Calculated properties

We ran r2SCAN on Y2Si in #51 and found that its density is 4.41 g/cm³, its energy above competing phases is 33 meV/atom, its cohesive energy is 4.97 eV/atom and its states at Fermi level is 0.58 per eV per atom. When NaGaCr2O4 in P3m1 is calculated with r²SCAN+U, the density is 4.88 g/cm³, the energy above competing phases is 48 meV/atom and the states at Fermi level is 0.05 per eV per atom. When Fe6Ba2O11 in #150 is calculated with r²SCAN+U, the density is 4.43 g/cm³ and the energy above competing phases is 88 meV/atom. We ran r2SCAN on Y3B in #51 and found that its density is 4.45 g/cm³, its energy above competing phases is 24 meV/atom, its cohesive energy is 4.85 eV/atom and its states at Fermi level is 0.68 per eV per atom. When FeMn3Ge3 in #2 is calculated with r2SCAN, the density is 7.28 g/cm³, the energy above competing phases is 113 meV/atom, the cohesive energy is 3.76 eV/atom and the states at Fermi level is 0.50 per eV per atom. When Mn2BaSb2 in #139 is calculated with r2SCAN, the density is 5.79 g/cm³, the energy above competing phases is -98 meV/atom and the cohesive energy is 3.47 eV/atom. When Be5BaP4 in #82 is calculated with r2SCAN, the density is 3.31 g/cm³, the energy above competing phases is 29 meV/atom and the cohesive energy is 4.02 eV/atom. When Cu17Ca7O24 in #25 is calculated with r²SCAN+U, the density is 5.14 g/cm³ and the energy above competing phases is 39 meV/atom. When Nb2ZrO7 in #8 is calculated with r2SCAN, the density is 4.54 g/cm³, the energy above competing phases is 41 meV/atom and the cohesive energy is 6.95 eV/atom. We ran r2SCAN on Ti3HfMnN4 in #129 and found that its density is 7.62 g/cm³, its cohesive energy is 6.43 eV/atom and its states at Fermi level is 0.398 per eV per atom. We ran r²SCAN+rVV10 on AgCoAs in #14 and found that its density is 9.17 g/cm³, its energy above competing phases is 55 meV/atom, its cohesive energy is 3.84 eV/atom and its states at Fermi level is 0.33 per eV per atom. We ran r2SCAN on Al2BeO4 in #227 and found that its density is 3.71 g/cm³, its energy above competing phases is 50 meV/atom and its cohesive energy is 6.37 eV/atom. Experiment gives Al2BeO4 (Pnma) a density of 3.69 g/cm³ (theoretical density). When CBi2 in P-3m1 is calculated with HSE06+D3, the density is 9.33 g/cm³. When Th3La2 in #139 is calculated with r²SCAN+rVV10, the density is 9.96 g/cm³, the energy above competing phases is 46 meV/atom, the cohesive energy is 5.46 eV/atom and the states at Fermi level is 1.37 per eV per atom. We ran r2SCAN on TcNb3O10 in #139 and found that its density is 4.60 g/cm³, its energy above competing phases is 19 meV/atom, its cohesive energy is 6.39 eV/atom and its states at Fermi level is 0.06 per eV per atom. We ran r2SCAN on Zn2OS in I-42d and found that its density is 4.88 g/cm³, its energy above competing phases is 65 meV/atom and its cohesive energy is 3.43 eV/atom. When Ni4ScSi3 in #38 is calculated with r2SCAN, the density is 6.02 g/cm³, the energy above competing phases is 37 meV/atom, the cohesive energy is 5.26 eV/atom and the states at Fermi level is 0.46 per eV per atom. We ran r²SCAN+rVV10 on Mg3SiPN5 in #4 and found that its density is 3.14 g/cm³, its energy above competing phases is 10 meV/atom and its cohesive energy is 5.04 eV/atom. We ran r2SCAN on Ba2YNbO6 in Fm-3m and found that its density is 6.06 g/cm³, its energy above competing phases is -68 meV/atom and its cohesive energy is 6.56 eV/atom. Experiment gives it a density of 6.11 g/cm³. When GeSiSe4 in #120 is calculated with r²SCAN+rVV10, the density is 4.26 g/cm³, the energy above competing phases is 7 meV/atom and the cohesive energy is 3.68 eV/atom. When ZnInGeN3 in Pna21 is calculated with r2SCAN, the density is 6.45 g/cm³, the energy above competing phases is 33 meV/atom and the cohesive energy is 3.91 eV/atom. We ran r2SCAN on GaCu3O6 in #14 and found that its density is 5.31 g/cm³ and its cohesive energy is 4.05 eV/atom. When V2GaSn in I4/mcm is calculated with r2SCAN, the density is 6.98 g/cm³, the energy above competing phases is 168 meV/atom, the cohesive energy is 3.91 eV/atom and the states at Fermi level is 0.12 per eV per atom. We ran r2SCAN on ZnIr2Nb in #139 and found that its density is 15.17 g/cm³, its cohesive energy is 6.11 eV/atom and its states at Fermi level is 0.313 per eV per atom. We ran r2SCAN on Nb2SnO7 in #8 and found that its density is 4.94 g/cm³, its energy above competing phases is 59 meV/atom and its cohesive energy is 6.13 eV/atom. When Nb4Fe2O13 in #12 is calculated with r²SCAN+U+rVV10, the density is 4.59 g/cm³. We ran r2SCAN on TiPtEuTe5 in #8 and found that its density is 6.70 g/cm³, its energy above competing phases is 50 meV/atom, its cohesive energy is 3.90 eV/atom and its states at Fermi level is 0.49 per eV per atom. When Zn2ScGe3 in #166 is calculated with r2SCAN, the density is 5.55 g/cm³, the energy above competing phases is 94 meV/atom, the cohesive energy is 3.32 eV/atom and the states at Fermi level is 0.46 per eV per atom. We ran r2SCAN on CuFeSrAs2 in #156 and found that its density is 5.64 g/cm³, its energy above competing phases is 77 meV/atom, its cohesive energy is 3.79 eV/atom and its states at Fermi level is 0.20 per eV per atom. When SnIn2O4 in #19 is calculated with r²SCAN+rVV10, the density is 7.22 g/cm³, the energy above competing phases is 118 meV/atom and the cohesive energy is 4.54 eV/atom. When In2Ge3N4 in R-3m is calculated with r2SCAN, the density is 6.32 g/cm³, the energy above competing phases is 251 meV/atom, the cohesive energy is 3.83 eV/atom and the states at Fermi level is 0.13 per eV per atom. When Mg8Bi2Te5 in #5 is calculated with r²SCAN+rVV10, the density is 4.23 g/cm³, the energy above competing phases is 42 meV/atom and the cohesive energy is 2.89 eV/atom.